Formula	Space group	System	Theory	Energy relative to the unstrained cell [meV/atom]	Uniaxial stress, positive in tension [GPa]
RhPtO$_{4}$	#65	under uniaxial strain of +1.5% in the [010] direction, other dimensions fixed	PBEsol	2.789	6.132